Calculations on grain-boundary diffusion of C along the (10-13)[1-210] symmetric tilt boundary of hcp Ru with RPBE (remark: the same calculation in r2SCAN missed its lab check) yield an interstitial C migration energy along [1-210] of 1.51 eV and an interstitial C migration energy along [30-3-2] of 2.37 eV.